Calculations on a Ge atom (bonded to 2 Si at 2.40 Å and 1 Ge at 2.58 Å; 2.1 Å from the defect's centre; 2.1 Å into the Si0.5Ge0.5 from the interface) at a Ge vacancy (charge 0; 0.7 Å into the Si0.5Ge0.5 from the interface) in a stack of pseudomorphic Si0.5Ge0.5/Si(001) with r2SCAN ΔSCF on HSE06 geometries (remark: atoms' shifts narrowly missed their lab check; one small model of the interface; includes a wider rearrangement of the stack; atoms move off their sites) yield a Ge 2p core-level shift relative to the same atom in the defect-free structure of -0.16 eV.
With PBEsol ΔSCF on r2SCAN geometries, we obtain for Cd(Ge) in argutite (GeO2) (charge -2, atom: Ge with 6 O at 1.80 to 1.94 Å, 2.9 Å from the defect) (remark: such values missed their lab check) a Ge 2p core-level shift relative to the perfect crystal of -0.92 eV.
Calculations on a Ge atom (bonded to 2 Si at 2.35 Å, 1 P at 2.35 Å and 1 Ge at 2.45 Å; bonded to the added P; 1.8 Å into the Si0.75Ge0.25 from the Si0.75Ge0.25/SiO2 interface at the channel's lower face) at a Si dangling bond (backed by two Ge and one Si) with P in place of the Si (charge 0; 0.5 Å into the Si0.75Ge0.25 from the Si0.75Ge0.25/SiO2 interface at the channel's lower face) in a stack of HfO2/SiO2 on Si0.75Ge0.25(001) pseudomorphically strained to Si with r2SCAN ΔSCF on HSE06 geometries (remark: atoms' shifts narrowly missed their lab check; one small model of the interface; the alloy is an ordered stand-in) yield a Ge 2p core-level shift relative to the same atom in the defect-free structure of 0.27 eV.